Computed values

According to DFT-PBEsol, AsBi₃Se₂Te₄ [Imm2] (in the unit cell of InBi₃Se₂Te₄) has a density of states within about 0.2 eV of the Fermi energy of 0.610 states/eV per atom.
According to vdW-DF2, NiAu₂CuIn₂ [P3m1] has a density of states within about 0.2 eV of the Fermi energy of 0.302 states/eV per atom.